- Sr2ZnWO6 (P21/c), Li on Zn's site: the study of a defect in HSE06 (with r²SCAN's lattice and size correction) donor level below the CBM (HSE06) 3.69 eV, HSE06 acceptor ionisation energy of the defect, measured from the top of the valence band 0.98 eV, min(ET − EV, EC − ET) for the deepest defect level in HSE06 0.98 eV
- KMgBi (P4/nmm, tetragonal): r²SCAN+rVV10 ΔHf -0.6 eV per atom